1. TiV4Mo in P21/m: DFT (r2SCAN) electrons per atom (filled shells, Ti 3d) 3.0, band centre from the Fermi level (filled shells, Ti 3d) -1.57 eV, electrons per atom (filled shells, V 3d) 3.9, band centre from the Fermi level (filled shells, V 3d) -1.59 eV, electrons per atom (filled shells, Mo 4d) 5.5, band centre from the Fermi level (filled shells, Mo 4d) -2.15 eV
2. Ag2CuPdCl6 in P1: r²SCAN+rVV10 electron mass (at 19° from [1−1−1]) 3.4 m_e, electron mass (at 11° from b) 6.5 m_e
3. Mg5Au4Al in P4/mmm: DFT (r2SCAN) mean Bader basin volume (Mg) 5.8 Å³, mean Bader basin volume (Au) 30.2 Å³, mean Bader basin volume (Al) 27.9 Å³
4. Nb5Si3B in P63/mcm: DFT (r2SCAN) colour CIELAB (L*) 78, colour CIELAB (a*) 0.00, colour CIELAB (b*) 5, colour CIELAB (C*) 5